Simulation summary

Calculations on a shorted capacitor of polar (Pca21) Hf0.5Zr0.5O2 (001) between RuAl(110) electrodes (8 cation planes thick, ordered alloy, CsCl-type RuAl strained to fit the film, abrupt single-domain model, polarization counted from cubic fluorite, with 1/2 O removed for each outermost cation at its top interface, polarized away from the top interface, at the interface that the polarization points away from) with r²SCAN+rVV10 (remark: not checked against measurements) yield a 2D density of O(film)···Al(electrode) close contacts of 3.8 per nm², a minimum O(film)–Al(electrode) interatomic distance d_min of 1.83 Å, a mean contact distance d(O_film–Al_electrode) of 1.85 Å, a 2D density of O(film)···Ru(electrode) close contacts of 6.3 per nm², a minimum O(film)–Ru(electrode) interatomic distance d_min of 2.16 Å and a mean contact distance d(O_film–Ru_electrode) of 2.23 Å.